DFT results

* PtFe2Cr [I4/mmm]: DFT-r2SCAN distance between the nearest chromium and platinum atoms 2.63 angstrom, Fe–Fe nearest-neighbor distance 2.63 angstrom
* Rb2NpSnTe4 [P2/m]: r2SCAN+rVV10 distance between the nearest neptunium and tellurium atoms 3.04 angstrom, distance between the nearest tin and tellurium atoms 3.16 angstrom, distance between the nearest rubidium and tellurium atoms 3.59 angstrom
* CdP2O6 [Pbca]: DFT-r2SCAN distance between the nearest phosphorus and oxygen atoms 1.48 angstrom, distance between the nearest cadmium and oxygen atoms 2.18 angstrom
* Ti2Hf4C3S3 [C2/c]: DFT-r2SCAN distance between the nearest titanium and carbon atoms 2.20 angstrom, distance between the nearest hafnium and carbon atoms 2.26 angstrom, distance between the nearest titanium and sulfur atoms 2.60 angstrom